With PBEsol, we obtain for Ba3HfZr2Sb6 in C2/m an average volume per atom of 31.0 A^3/atom.
With r²SCAN+rVV10, we obtain for the Ni-Al-Bi compound Ni₁₂AlBi₃ in P4/mmm an average volume per atom of 12.8 A^3/atom.
Calculations on Al2InGa5As7Sb in Pm (-0.5% uniaxial strain along [001]) with HSEsol yield a computed lowest direct band-gap energy E_dir of 0.375 eV.
With PBEsol, we obtain for SnLi₂GeS₄ in Cm ((100) biaxial strain, ε = -0.5%) a directionally averaged hole effective mass (harmonic mean) of 0.743 m_e, a strain energy per atom of 0.302 meV/atom and an average in-plane normal stress (+ tensile, − compressive) of -0.420 GPa.